DFT results

monoclinic Hg<sub>2</sub>SO<sub>4</sub> (P2/c, #13) by r2SCAN+D4 -> electron DOS mass 0.45 m₀, smallest vertical gap to the next band up among states near the conduction band edge 1.21 eV, smallest principal value of the conduction-band effective mass tensor 0.23 m₀, maximum directional electron effective mass 0.68 m₀, energy separation to the next conduction band at the CBM 1.39 eV, hole density-of-states effective mass 0.63 m₀
monoclinic LuSc(BO<sub>3</sub>)<sub>2</sub> (P2<sub>1</sub>/c, #14) by DFT-r2SCAN -> electron DOS mass 3.95 m₀, smallest principal value of the conduction-band effective mass tensor 2.01 m₀, maximum directional electron effective mass 5.34 m₀, energy separation to the next conduction band at the CBM 0.00 eV, hole density-of-states effective mass 4.23 m₀, minimum eigenvalue of the hole effective-mass tensor 1.47 m₀
trigonal Mg<sub>3</sub>P<sub>2</sub> (P-3m1, #164) by DFT-r2SCAN -> electron DOS mass 0.56 m₀, smallest principal value of the conduction-band effective mass tensor 0.26 m₀, maximum directional electron effective mass 0.41 m₀, energy separation to the next conduction band at the CBM 3.54 eV, hole density-of-states effective mass 0.77 m₀, minimum eigenvalue of the hole effective-mass tensor 0.17 m₀
trigonal Hg<sub>3</sub>As<sub>4</sub>O<sub>12</sub> (P-31m, #162) by r2SCAN+rVV10 -> electron DOS mass 0.23 m₀, smallest principal value of the conduction-band effective mass tensor 0.18 m₀, maximum directional electron effective mass 0.26 m₀, energy separation to the next conduction band at the CBM 2.42 eV, hole density-of-states effective mass 2.76 m₀, minimum eigenvalue of the hole effective-mass tensor 0.60 m₀
Lu2AgCuSe4 (Pmn21) by r2SCAN+D4 -> electron DOS mass 1.63 m₀, smallest vertical gap to the next band up among states near the conduction band edge 0.00 eV, smallest principal value of the conduction-band effective mass tensor 0.29 m₀, maximum directional electron effective mass 2.44 m₀, energy separation to the next conduction band at the CBM 0.26 eV, hole density-of-states effective mass 1.11 m₀
AgHg2AsBr2 (Pna21) by DFT-r2SCAN -> electron DOS mass 0.19 m₀, smallest principal value of the conduction-band effective mass tensor 0.17 m₀, maximum directional electron effective mass 0.25 m₀, energy separation to the next conduction band at the CBM 1.51 eV, hole density-of-states effective mass 3.50 m₀, minimum eigenvalue of the hole effective-mass tensor 1.90 m₀
orthorhombic ZnGa<sub>2</sub>O<sub>4</sub> (Imma, #74) by DFT-r2SCAN -> electron DOS mass 0.26 m₀, smallest principal value of the conduction-band effective mass tensor 0.25 m₀, maximum directional electron effective mass 0.27 m₀, energy separation to the next conduction band at the CBM 2.81 eV, hole density-of-states effective mass 7.23 m₀, minimum eigenvalue of the hole effective-mass tensor 0.84 m₀
InSnTeI (Pmn21) by DFT-r2SCAN -> electron DOS mass 0.45 m₀, smallest principal value of the conduction-band effective mass tensor 0.09 m₀, maximum directional electron effective mass 1.11 m₀, energy separation to the next conduction band at the CBM 1.92 eV, hole density-of-states effective mass 0.67 m₀, minimum eigenvalue of the hole effective-mass tensor 0.32 m₀
orthorhombic BeGeN<sub>2</sub> (Pmc2<sub>1</sub>, #26) by DFT-r2SCAN -> electron DOS mass 0.31 m₀, smallest principal value of the conduction-band effective mass tensor 0.26 m₀, maximum directional electron effective mass 0.37 m₀, energy separation to the next conduction band at the CBM 0.46 eV, hole density-of-states effective mass 1.46 m₀, minimum eigenvalue of the hole effective-mass tensor 0.69 m₀
alpha-NaOH by r2SCAN+rVV10 -> electron DOS mass 0.50 m₀, smallest principal value of the conduction-band effective mass tensor 0.48 m₀, maximum directional electron effective mass 0.57 m₀, energy separation to the next conduction band at the CBM 5.00 eV, hole density-of-states effective mass 5.45 m₀, minimum eigenvalue of the hole effective-mass tensor 0.94 m₀
LaSnSbO6 (P312) by DFT-r2SCAN -> electron DOS mass 0.47 m₀, smallest principal value of the conduction-band effective mass tensor 0.44 m₀, maximum directional electron effective mass 0.56 m₀, energy separation to the next conduction band at the CBM 1.53 eV, hole density-of-states effective mass 15.09 m₀, minimum eigenvalue of the hole effective-mass tensor 3.31 m₀
cubic CsHgScI<sub>6</sub> (F-43m, #216) by r2SCAN+rVV10 -> electron DOS mass 0.16 m₀, smallest principal value of the conduction-band effective mass tensor 0.17 m₀, maximum directional electron effective mass 0.17 m₀, energy separation to the next conduction band at the CBM 1.89 eV, hole density-of-states effective mass 5.25 m₀, minimum eigenvalue of the hole effective-mass tensor 1.21 m₀
hexagonal Sr<sub>2</sub>Mg<sub>2</sub>AgP<sub>3</sub> (P6<sub>3</sub>/mmc, #194) by DFT-r2SCAN -> electron DOS mass 1.239 m₀, smallest principal value of the conduction-band effective mass tensor 0.32 m₀, maximum directional electron effective mass 1.16 m₀, energy separation to the next conduction band at the CBM 0.16 eV, hole density-of-states effective mass 1.054 m₀, minimum eigenvalue of the hole effective-mass tensor 0.245 m₀
TlSbAs4S2 (Pc) by r2SCAN+rVV10 -> electron DOS mass 0.64 m₀, smallest principal value of the conduction-band effective mass tensor 0.17 m₀, maximum directional electron effective mass 0.84 m₀, energy separation to the next conduction band at the CBM 1.11 eV, hole density-of-states effective mass 4.01 m₀, minimum eigenvalue of the hole effective-mass tensor 0.61 m₀
HfGe2Te5 (Cmcm) by r2SCAN+rVV10 -> electron DOS mass 2.04 m₀, smallest principal value of the conduction-band effective mass tensor 0.44 m₀, maximum directional electron effective mass 2.88 m₀, energy separation to the next conduction band at the CBM 0.88 eV, hole density-of-states effective mass 0.83 m₀, minimum eigenvalue of the hole effective-mass tensor 0.11 m₀
rhombohedral Li<sub>8</sub>PbO<sub>6</sub> (R-3, #148) by DFT-r2SCAN -> electron DOS mass 0.75 m₀, smallest principal value of the conduction-band effective mass tensor 0.69 m₀, maximum directional electron effective mass 0.82 m₀, energy separation to the next conduction band at the CBM 4.84 eV, hole density-of-states effective mass 10.03 m₀, minimum eigenvalue of the hole effective-mass tensor 1.98 m₀
orthorhombic LiBiO<sub>2</sub> (Ibam, #72) by DFT-r2SCAN -> electron DOS mass 1.74 m₀, smallest principal value of the conduction-band effective mass tensor 0.19 m₀, maximum directional electron effective mass 18.48 m₀, energy separation to the next conduction band at the CBM 0.08 eV, hole density-of-states effective mass 5.83 m₀, minimum eigenvalue of the hole effective-mass tensor 0.61 m₀
monoclinic TlIn<sub>3</sub>I<sub>3</sub>Br (Pm, #6) by r2SCAN+rVV10 -> electron DOS mass 0.43 m₀, smallest principal value of the conduction-band effective mass tensor 0.19 m₀, maximum directional electron effective mass 0.47 m₀, energy separation to the next conduction band at the CBM 1.06 eV, hole density-of-states effective mass 0.81 m₀, minimum eigenvalue of the hole effective-mass tensor 0.18 m₀
cubic GeIBr (F-43m, #216) by r2SCAN+rVV10 -> electron DOS mass 1.98 m₀, smallest principal value of the conduction-band effective mass tensor 0.49 m₀, maximum directional electron effective mass 0.493 m₀, energy separation to the next conduction band at the CBM 0.60 eV, hole density-of-states effective mass 8.712 m₀, minimum eigenvalue of the hole effective-mass tensor 2.127 m₀
rhombohedral Cr<sub>2</sub>Se<sub>3</sub> (R-3c, #167) by r2SCAN+rVV10 -> electron DOS mass 2.76 m₀, smallest principal value of the conduction-band effective mass tensor 0.91 m₀, maximum directional electron effective mass 1.86 m₀, energy separation to the next conduction band at the CBM 0.36 eV, hole density-of-states effective mass 0.22 m₀, minimum eigenvalue of the hole effective-mass tensor 0.30 m₀
hexagonal GeH (P6<sub>3</sub>/mmc, #194) by DFT-r2SCAN -> electron DOS mass 0.18 m₀, smallest principal value of the conduction-band effective mass tensor 0.06 m₀, maximum directional electron effective mass 1.73 m₀, energy separation to the next conduction band at the CBM 0.20 eV, hole density-of-states effective mass 2.09 m₀, minimum eigenvalue of the hole effective-mass tensor 0.29 m₀
alpha-PbO2-type GeO2 (Pbcn) by DFT-r2SCAN -> electron DOS mass 0.25 m₀, smallest principal value of the conduction-band effective mass tensor 0.24 m₀, maximum directional electron effective mass 0.26 m₀, energy separation to the next conduction band at the CBM 3.95 eV, hole density-of-states effective mass 4.83 m₀, minimum eigenvalue of the hole effective-mass tensor 0.92 m₀
orthorhombic CuAl<sub>2</sub>SbSe<sub>2</sub> (Cmc2<sub>1</sub>, #36) by DFT-r2SCAN -> electron DOS mass 0.19 m₀, smallest principal value of the conduction-band effective mass tensor 0.16 m₀, maximum directional electron effective mass 0.29 m₀, energy separation to the next conduction band at the CBM 0.24 eV, hole density-of-states effective mass 0.64 m₀, minimum eigenvalue of the hole effective-mass tensor 0.16 m₀
cubic Zn<sub>4</sub>B<sub>6</sub>O<sub>13</sub> (I-43m, #217) by DFT-r2SCAN -> electron DOS mass 0.64 m₀, smallest principal value of the conduction-band effective mass tensor 0.66 m₀, maximum directional electron effective mass 0.66 m₀, energy separation to the next conduction band at the CBM 3.94 eV, hole density-of-states effective mass 13.61 m₀, minimum eigenvalue of the hole effective-mass tensor 4.61 m₀
orthorhombic CdGeP<sub>2</sub> (Pna2<sub>1</sub>, #33) by DFT-r2SCAN -> electron DOS mass 0.44 m₀, smallest principal value of the conduction-band effective mass tensor 0.22 m₀, maximum directional electron effective mass 0.67 m₀, energy separation to the next conduction band at the CBM 0.19 eV, hole density-of-states effective mass 0.57 m₀, minimum eigenvalue of the hole effective-mass tensor 0.19 m₀
chalcopyrite CuGaS<sub>2</sub> (I-42d, #122) by DFT-r2SCAN -> electron DOS mass 0.18 m₀, smallest principal value of the conduction-band effective mass tensor 0.18 m₀, maximum directional electron effective mass 0.19 m₀, energy separation to the next conduction band at the CBM 1.11 eV, hole density-of-states effective mass 0.94 m₀, minimum eigenvalue of the hole effective-mass tensor 0.71 m₀ [experiment: electron mass = 0.13 m_e (phase-shift-difference), hole mass = 0.69 m_e (chalcopyrite)]
orthorhombic GeTe (Pnma, #62) by r2SCAN+rVV10 -> electron DOS mass 0.79 m₀, smallest principal value of the conduction-band effective mass tensor 0.09 m₀, maximum directional electron effective mass 1.98 m₀, energy separation to the next conduction band at the CBM 1.99 eV, hole density-of-states effective mass 0.52 m₀, minimum eigenvalue of the hole effective-mass tensor 0.17 m₀ [experiment: GeTe (R3m): hole mass = 0.3 m_e (2e+20 carriers per cm³, density-of-states)]
orthorhombic Ca<sub>2</sub>Si by r2SCAN+rVV10 -> electron DOS mass 0.39 m₀, smallest principal value of the conduction-band effective mass tensor 0.14 m₀, maximum directional electron effective mass 0.72 m₀, energy separation to the next conduction band at the CBM 0.85 eV, hole density-of-states effective mass 0.85 m₀, minimum eigenvalue of the hole effective-mass tensor 0.22 m₀
MgMnBr5 (P1) by r2SCAN+rVV10 -> electron DOS mass 8.00 m₀, smallest principal value of the conduction-band effective mass tensor 1.02 m₀, energy separation to the next conduction band at the CBM 1.85 eV, hole density-of-states effective mass 6.20 m₀, minimum eigenvalue of the hole effective-mass tensor 2.00 m₀, effective hole mass m<sub>h</sub>* along the direction of largest mass 8.69 m₀
trigonal Lu<sub>2</sub>In<sub>4</sub>O<sub>9</sub> (P-3c1, #165) by DFT-r2SCAN -> electron DOS mass 0.28 m₀, smallest principal value of the conduction-band effective mass tensor 0.28 m₀, maximum directional electron effective mass 0.31 m₀, energy separation to the next conduction band at the CBM 1.10 eV, hole density-of-states effective mass 11.29 m₀, minimum eigenvalue of the hole effective-mass tensor 4.97 m₀
tetragonal Ca<sub>2</sub>MnZnSb<sub>2</sub>F<sub>2</sub> (P-4m2, #115) by DFT-r2SCAN -> electron DOS mass 3.82 m₀, smallest principal value of the conduction-band effective mass tensor 1.84 m₀, maximum directional electron effective mass 4.29 m₀, energy separation to the next conduction band at the CBM 0.00 eV, hole density-of-states effective mass 0.92 m₀, minimum eigenvalue of the hole effective-mass tensor 0.20 m₀
monoclinic K<sub>2</sub>CN<sub>2</sub> (C2/m, #12) by r2SCAN+rVV10 -> electron DOS mass 0.71 m₀, smallest principal value of the conduction-band effective mass tensor 0.60 m₀, maximum directional electron effective mass 0.80 m₀, energy separation to the next conduction band at the CBM 1.31 eV, hole density-of-states effective mass 7.56 m₀, minimum eigenvalue of the hole effective-mass tensor 1.42 m₀